monoclinic AlAuS₂ in P2/c, No. 13; PBEsol; formation energy per atom -0.71 eV/atom
triclinic Bi₃SbSe₈ in P1, No. 1; r²SCAN+D3(BJ); electron band mass 0.19 m_0